Simulation summary

## amorphous InGaZnO$_{4}$ bearing 6.9 OH groups per square nanometer, Mo atom (in F4Mo; bonded to 4 F, and to 2 O of the surface) of the adsorbed product of the step O-H* + O-MoF5* → (O)2MoF4* + HF (earlier: MoF6 binds at O-H and loses F as HF), surface coverage 0.86 nm⁻²
r2SCAN+rVV10 results
remark: one small patch, and a learned potential made the glass; the surface is metastable, as it has a lower form; the product may have lower forms
min. Mo-F bond distance: 1.85 Å
longest Mo–F bond: 2.15 Å
shortest adsorbate–surface Mo–O distance: 1.74 Å
longest Mo–O bond length to the surface: 1.81 Å
vertical offset Δz from the highest non-H atom of the pre-adsorption surface: 0.0 Å